{"compound": "amorphous In-Zn-O with In:Zn = 2:1", "system": "O atom (neighbours Zn at 2.13 Å (which has 4 O), In at 2.16 Å (6 O), In at 2.16 Å (5 O), In at 2.24 Å (6 O); 1.73 Å from the defect) at an O vacancy (charge +2; the missing O was bonded to 3 In and 1 Zn; nearest metals Zn at 2.0 Å, In at 2.4 Å, In at 2.5 Å, In at 2.6 Å and In at 3.3 Å), spectral broadening 1 eV, measured ZnO peak used as the energy calibration standard", "method": "r2SCAN with half a core hole", "remark": "such values missed their lab check; a learned potential made the glass", "onset of the O K-edge absorption (where the cross-section reaches 0.25 Mb) [eV]": 531.21, "centroid of the O K-edge absorption (over 528 to 548 eV) [eV]": 538.27, "peak energy of the O K-edge absorption (1st of 2 peaks) [eV]": 533.9, "peak energy of the O K-edge absorption (2nd of 2 peaks) [eV]": 539.3}
{"compound": "(Sc, W) co-doped monoclinic ZrO₂ (P21/c) with 6.25% Sc and 3.12% W on the cation sites", "system": "0 GPa, Zr₂₉Sc₂WO₆₄ quasirandom supercell, single configuration", "method": "DFT-PBEsol", "remark": "not checked against measurements", "calculated band gap (counting any defect levels) [eV]": 2.49}
{"compound": "amorphous 2:1:2 indium-gallium-zinc oxide", "system": "In atom (bonded to 5 O; to 6 O without the defect; 3.76 Å from the defect) at an O vacancy holding one H (charge +1; as H on metal; the missing O was bonded to 3 In and 1 Zn; nearest metals In at 1.8 Å, Zn at 2.0 Å, In at 2.2 Å, Ga at 3.5 Å and Zn at 3.7 Å)", "method": "DFT (r2SCAN)", "remark": "such values missed their lab check, which had only other elements; a learned potential made the glass; includes a lasting rearrangement of the glass", "quadrupole coupling C_Q of ¹¹⁵In [MHz]": -359, "field-gradient asymmetry η": 0.82}
{"compound": "the aqueous oxidation of the Si-Si bond of Si(SiH3)2F-SiH3 (a cluster model of silicon) by H2O2 with HF", "system": "3 further explicit waters, etchant at 1 mol/L, its parts already together, multistep oxidation", "method": "B3LYP-D4/C-PCM", "remark": "this method missed its lab check", "Gibbs energy rise at 25 °C (between the two points that set ωB97M-V's barrier) [kJ/mol]": 81.3}
{"compound": "tetragonal (P42/nmc) Hf0.75Zr0.25O2 with Ga on 12.5% of the cation sites and compensating vacancies on 3.12% of the O sites", "system": "stress-free, one quasi-random Hf21Zr7Ga4O62 cell", "method": "r2SCAN+rVV10", "remark": "not checked against measurements; the tetragonal cell is distorted, and is tetragonal only on average", "shortest edge of the pseudocubic cell [Å]": 5.033, "middle edge of the pseudocubic cell [Å]": 5.077, "longest edge of the pseudocubic cell [Å]": 5.120}
{"compound": "AlH2(iPr-amd) adsorbed on Al/Cu-terminated η2-CuAl(001) (axes b < c < a)", "system": "iPr-amd: N,N'-diisopropylacetamidinate", "method": "optB88-vdW//rev-vdW-DF2", "remark": "the same calculation in rev-vdW-DF2 missed its lab check on binding energies", "harmonic free energy of adsorption at 10 Pa (200 °C) [eV]": -0.66, "harmonic free energy of adsorption at 10 Pa (300 °C) [eV]": -0.34, "harmonic free energy of adsorption at 10 Pa (400 °C) [eV]": -0.02}
{"compound": "4H-carborundum", "system": "O–Mg complex (OC–MgSi), 4H polytype, charge -1, spin 1/2, on the hexagonal site of C and the quasi-cubic site of Si, about Cs symmetry, nucleus: C with 4 Si at 1.88 to 1.90 Å, 4.45 Å from the atom with the most spin", "method": "PBEsol on HSE06 geometries", "isotropic ¹³C hyperfine coupling a [MHz]": 29.2, "axial ¹³C hyperfine coupling b (A∥ = a + 2b) [MHz]": 1.90, "net spin on the atom (in its Voronoi cell) [electrons]": 0.022}
{"compound": "molybdenum", "space_group": "Im-3m", "system": "interstitial H paired with Si substituting for Mo, supercell of 108 sites, pair distance 3.62 Å, 1 shared host neighbour, H with 4 neighbouring Mo", "method": "DFT (r2SCAN)", "remark": "not checked against measurements", "binding energy (positive if they attract) [eV]": 0.026}
{"compound": "CO adsorbed on O-precovered Ir(211) with 9.1 O atoms per nm²", "system": "slab cell with a surface area of 1.09 nm²", "method": "rev-vdW-DF2", "remark": "this method missed its lab check on clean surfaces; the layer has a lower arrangement that the search missed; the search may have missed a lower arrangement of the layer", "adsorption energy (negative if bound) [eV]": -1.87, "change in adsorption energy from the clean surface (positive if weaker) [eV]": 0.59}
{"compound": "amorphous 2:3:1 indium-gallium-zinc oxide", "system": "O atom (neighbours Ga at 1.83 Å (which has 4 O), Ga at 1.91 Å (5 O), Zn at 1.91 Å (4 O); 1.79 Å from the defect) at an O vacancy (charge +2; the missing O was bonded to 1 In, 1 Ga and 1 Zn; nearest metals Zn at 1.7 Å, Ga at 1.9 Å, In at 2.3 Å, Ga at 3.5 Å and Ga at 3.8 Å), spectral broadening 1 eV, measured ZnO peak used as the energy calibration standard", "method": "r2SCAN with a full core hole", "remark": "such values missed their lab check; a learned potential made the glass", "onset of the O K-edge absorption (where the cross-section reaches 0.25 Mb) [eV]": 532.31, "centroid of the O K-edge absorption (over 528 to 548 eV) [eV]": 538.71, "peak energy of the O K-edge absorption (1st of 2 peaks) [eV]": 534.9, "peak energy of the O K-edge absorption (2nd of 2 peaks) [eV]": 538.0}
{"compound": "amorphous In-Ga-O with In:Ga = 1:5", "system": "O atom (bonded to 3 Ga; 2.81 Å from the defect) at an O vacancy holding one H (charge +1; as H on metal; the missing O was bonded to 3 Ga; nearest metals Ga at 1.7 Å, Ga at 2.1 Å, Ga at 2.2 Å, Ga at 3.4 Å and Ga at 3.6 Å)", "method": "DFT (r2SCAN)", "remark": "not checked against measurements; a learned potential made the glass; the structure isn't a minimum in HSE06; without the cell's charged background, about 0.2 eV higher per unit of positive charge; with the core hole its sign may differ", "initial-state O 1s binding-energy shift (relative to its element's mean in the defect-free film) [eV]": 0.45, "initial-state O 1s binding-energy shift (relative to the same atom without the defect) [eV]": 0.27}
{"compound": "non-crystalline SiCN hydrogenated to 21 at.% H (cell formula Si₄₆N₃₂C₂₆H₂₈)", "system": "one Kr atom, at one cell's bottleneck, in a ring of 10 Si, 7 C and 3 N atoms, centred 1.73 Å from the nearest atom of the undisturbed glass, closest contact Kr to H 2.34 Å", "method": "rev-vdW-DF2 on r2SCAN+rVV10 geometries", "remark": "not checked against measurements; the glass is a bond-switching model; counted from a lower form of the glass", "barrier to diffusion (highest point of the easiest path through the glass, relative to the lowest site) [eV]": 1.42}
{"compound": "added rhodium atom in densified amorphous SiO₂", "system": "-1 charge state, Fermi level at the middle of the gap, averaged over supercells using the most stable site in each", "method": "r2SCAN+rVV10 on r2SCAN geometries", "remark": "not checked against measurements; the glass is a bond-switching model", "solution energy (against bulk Rh) [eV]": 5.14, "solution energy (against a free Rh atom) [eV]": -0.65}
{"compound": "monoclinic hafnium dioxide", "system": "substitutional Au impurity at the Hf site (AuHf), net charge -3, off-centre Au in the optimised geometry, akin to an interstitial with an adjacent vacancy", "method": "hybrid DFT (HSE06)", "distance from Au to O (the nearest O among the neighbors of Au and of its starting site) [Å]": 1.98, "stretching force constant between Au and O (the nearest O among the neighbors of Au and of its starting site) [eV/Å²]": 16.8, "distance from Au to O (the 2nd nearest O among the neighbors of Au and of its starting site) [Å]": 2.00, "stretching force constant between Au and O (the 2nd nearest O among the neighbors of Au and of its starting site) [eV/Å²]": 15.5, "distance from Au to O (the 3rd nearest O among the neighbors of Au and of its starting site) [Å]": 2.60, "stretching force constant between Au and O (the 3rd nearest O among the neighbors of Au and of its starting site) [eV/Å²]": 0.4}
{"compound": "hafnium zirconate", "space_group": "Pc", "system": "W–F complex (WHf–FO), polar orthorhombic phase, Hf and Zr in alternate (001) planes, charge 0, spin 3/2, on the O site with 2 Hf and 1 Zr at a mean 2.11 Å, about C1 symmetry, nucleus: O with 2 Zr at 2.01 to 2.14 Å and 1 W at 2.06 Å, 2.06 Å from the atom with the most spin", "method": "hybrid DFT (HSE06)", "principal ¹⁷O hyperfine value (smallest in size) [MHz]": 2.87, "principal ¹⁷O hyperfine value (middle in size) [MHz]": -3.38, "principal ¹⁷O hyperfine value (largest in size) [MHz]": -3.58, "core-polarization part of the isotropic ¹⁷O hyperfine coupling [MHz]": 1.46}
{"compound": "F-terminated β-Ga₂O₃(010) (11.6 F/nm²)", "system": "reaction Ga(acnac)2* + F* + Hacnac(g) → Ga(acnac)3* + HF(g) (acnac = 4-iminopent-2-en-2-olate) at a top Ga atom (originally bonded to 3 F and 2 O), 1.37 nm² slab cell", "method": "ωB97M-V//r2SCAN+rVV10", "remark": "not checked against measurements; a state may be metastable; the surface is metastable, as it has a lower form", "reaction energy of the ligand's uptake [eV]": -0.37}
{"compound": "gas-phase reaction Pt(PF3)4 → Pt(PF3)3 + PF3", "method": "a collision-limit estimate on CCSD(T)//PBE0-D3(BJ)", "remark": "not checked against measurements", "log10 of an upper bound on the high-pressure rate constant in s⁻¹ (200 °C)": 8.2, "log10 of an upper bound on the high-pressure rate constant in s⁻¹ (300 °C)": 10.4, "log10 of an upper bound on the high-pressure rate constant in s⁻¹ (400 °C)": 11.9}
{"compound": "AbA CaC AbA CaC AbA BcB-stacked 6-layer WS₂", "system": "sites labeled bottom to top, uppercase for anions and lowercase for cations", "method": "rev-vdW-DF2 with spin-orbit coupling", "remark": "not checked against measurements", "share of the conduction band minimum on layer 5 from the bottom [%]": 13, "share of the conduction band minimum on layer 6 from the bottom [%]": 3}
{"compound": "Cu in place of one Ti atom 5.1 Å below the Si/Ti-terminated TiSi(210) surface", "system": "axes b < c < a", "method": "RPBE on rescaled rev-vdW-DF2 geometries", "remark": "the same calculation in rev-vdW-DF2 missed its lab check on pure metals", "substitution energy (Cu taken from solid Cu, Ti returned to solid Ti) [eV]": 2.75}
{"compound": "amorphous 1:3:6 indium-gallium-zinc oxide", "system": "Ga atom (bonded to 4 O; 2.17 Å from the defect) at an O vacancy (charge +2; the missing O was bonded to 1 Ga and 3 Zn; nearest metals Zn at 2.0 Å, Zn at 2.0 Å, Ga at 2.2 Å, Zn at 2.8 Å and Ga at 3.0 Å)", "method": "DFT (r2SCAN)", "remark": "not checked against measurements; a learned potential made the glass; includes a lasting rearrangement of the glass; without the cell's charged background, about 0.2 eV higher per unit of positive charge; with the core hole its sign may differ", "initial-state Ga 1s binding-energy shift (relative to its element's mean in the defect-free film) [eV]": 0.41, "initial-state Ga 1s binding-energy shift (relative to the same atom without the defect) [eV]": 0.34}
{"compound": "amorphous 5:1:3 indium-gallium-zinc oxide", "system": "O atom (bonded to 3 In and 1 Zn; to 3 In without the defect; 2.96 Å from the defect) at an O vacancy holding one H (charge -1; as H on metal; the missing O was bonded to 2 In and 2 Zn; nearest metals In at 1.7 Å, In at 2.0 Å, Zn at 2.3 Å, Zn at 2.9 Å and Ga at 3.6 Å)", "method": "DFT (r2SCAN)", "remark": "not checked against measurements; a learned potential made the glass; it may ionize in a larger cell; metals trap two of the electrons, and in HSE06 such forms are almost never as stable as charge +1; without the cell's charged background, about 0.2 eV higher per unit of positive charge; with the core hole its sign may differ", "initial-state O 1s binding-energy shift (relative to its element's mean in the defect-free film) [eV]": 0.27, "initial-state O 1s binding-energy shift (relative to the same atom without the defect) [eV]": 0.50}
{"compound": "pristine Cu(111)", "system": "Cl atom (in AlCl2; bonded to Al, and to Cu of the surface) of the adsorbed product of the step AlCl3 → AlCl2* + Cl*, surface coverage 1.14 nm⁻²", "method": "PBEsol ΔSCF on r2SCAN+rVV10 geometries", "remark": "its lab check passed, but had no case like this; the product may have lower forms", "core-level Cl 2p3/2 binding energy (from the Fermi level, calibrated to one measured line) [eV]": 198.52}
{"compound": "bare TiN(100)", "system": "N atom (in C9H24N3Zr; bonded to 2 C and Zr) of the adsorbed product of the step Zr(NEtMe)4 → Zr(NEtMe)3* + NEtMe*, coverage 0.86 per nm²", "method": "r2SCAN+rVV10", "remark": "the product may have lower forms", "bond length N-C [Å]": 1.45, "bond length N-Zr [Å]": 2.06, "height above the adsorbate-free surface's top heavy atom [Å]": 3.5}
{"compound": "amorphous 3:2:1 indium-gallium-zinc oxide", "system": "O atom (bonded to 2 In, 1 Ga and 1 Zn; 3.55 Å from the defect) at interstitial H (charge -1; as H on metal; nearest metals Ga at 1.7 Å, In at 2.1 Å, In at 2.1 Å, In at 2.9 Å and Ga at 3.2 Å)", "method": "DFT (r2SCAN)", "remark": "such values missed their lab check; a learned potential made the glass; usually not the lowest form at this charge", "quadrupole coupling C_Q of ¹⁷O [MHz]": 2.76, "field-gradient asymmetry η": 0.72}
{"compound": "amorphous 1:1:4 indium-gallium-zinc oxide", "system": "O atom (of a hydroxyl; neighbours Zn at 2.03 Å (which has 5 O), Zn at 2.06 Å (4 O), In at 2.33 Å (6 O); H at 0.997 Å; 1.0 Å from the defect) at interstitial H (charge +1; as a hydroxyl; nearest metals Zn at 2.4 Å, In at 2.5 Å, Zn at 2.5 Å, In at 2.6 Å and Zn at 2.7 Å), spectral broadening 1 eV, measured ZnO peak used as the energy calibration standard", "method": "r2SCAN with a full core hole", "remark": "not checked against measurements; a learned potential made the glass; includes a lasting rearrangement of the glass", "peak cross-section of the O K-edge absorption (the only peak) [Mb]": 1.71}
{"compound": "LaF₃(0001) surface", "system": "reaction La* + 3 F* + 3 NH3(g) → La vacancy + La(NH2)3(g) + 3 HF(g) at a top La atom (originally bonded to 9 F), 1.33 nm² slab cell", "method": "RPBE//r2SCAN+rVV10", "remark": "r2SCAN+rVV10 missed its lab check on which materials etch", "overall reaction energy per atom removed [eV]": 7.74}
{"compound": "amorphous 2:1:1 indium-gallium-zinc oxide", "system": "O atom (bonded to 2 In and 1 Zn; 3.44 Å from the defect) at an O vacancy with one H 3.4 Å away (charge -1; as H on metal; the missing O was bonded to 3 In and 1 Zn; the metals nearest to the vacant site are Ga at 1.6 Å, In at 1.7 Å, In at 2.4 Å, Zn at 3.0 Å and In at 3.6 Å)", "method": "DFT (r2SCAN)", "remark": "such values missed their lab check; a learned potential made the glass; metals trap two of the electrons, and in HSE06 such forms are almost never as stable as charge +1", "quadrupole coupling C_Q of ¹⁷O [MHz]": 4.10, "field-gradient asymmetry η": 0.70}
{"compound": "zinc-blende indium(III) arsenide", "system": "substitutional Au impurity at the In site (AuIn), charge q = 0, 2S = 2, n_def = 1×10²⁰ cm⁻³, T = 300 K, BTE-RTA", "method": "HSE06 (partly with r2SCAN force constants) + T-matrix and Boltzmann transport", "remark": "the same calculation in r2SCAN missed its lab check; leaves out scattering by the defect's spin or reorientation; from a small supercell, whose images affect the defect strongly", "phonon frequency (below which 50% of the heat is carried) [THz]": 1.1, "phonon mean free path (below which 50% of the heat is carried) [nm]": 92}
{"compound": "non-crystalline SiO₂ with 4.1 surface OH per nm²", "system": "reaction O-H* + O-Cu(dmap)* → (O)2Cu* + Hdmap (later ligand exchange; following O-H* + Cu(dmap)2 → O-Cu(dmap)* + Hdmap; the grafted Cu is bonded to one O of the surface; dmap = 1-dimethylamino-2-propoxo), in-plane supercell area 1.45 nm²", "method": "HSE06-D3(BJ)//r2SCAN+rVV10 with a ωB97M-V cluster correction", "remark": "not checked against measurements; may be largely strain; one patch of a glass that a learned potential made", "reaction energy (to the separated products) [eV]": 2.70, "reaction energy (to the adsorbed products, before desorption) [eV]": -0.31, "desorption energy of the gaseous product [eV]": 3.01}
{"compound": "bare, unpassivated amorphous Al₂O₃", "system": "surface Al atom (bonded to 4 O, and to F of the adsorbate; 1.1 Å below the adsorbate-free surface's top heavy atom) beside reacted WF6 (split into F5W (on Al and O) and F (on Al)), surface coverage 0.90 nm⁻²", "method": "r2SCAN+rVV10", "remark": "one small patch, and a learned potential made the glass; other products may be lower", "shortest bond length Al-O [Å]": 1.80, "longest bond length Al-O [Å]": 1.89, "bond length Al-F (to the adsorbate) [Å]": 1.71}
{"compound": "the aqueous cleavage of the Si-N bond of Si(NH2)2(OH)-NHSiH3 (a cluster model of silicon nitride) by water", "system": "4 further explicit waters, in pure water, associative path", "method": "ωB97M-V/C-PCM//B3LYP-D4", "remark": "this method missed its lab check; ωB97M-V's Si-N barriers are far below those from measured etch rates", "Gibbs energy barrier at 25 °C (largest rise from the reactants or any minimum reached first) [kJ/mol]": 71.6, "log10 of the Eyring rate per bond in s⁻¹ (25 °C, in pure water)": 0.3}
{"compound": "Janus monolayer SnSiTe₂ of SnS type with Si–Te in the top sublayer and Sn–Te in the bottom sublayer", "system": "in a form that is relaxed from a start with the two planes slid opposite ways, and the metals close together between the chalcogens, on the polar form's lattice", "method": "DFT-PBEsol", "remark": "not checked against measurements", "energy relative to the polar form [meV per 4-atom cell]": -186.66}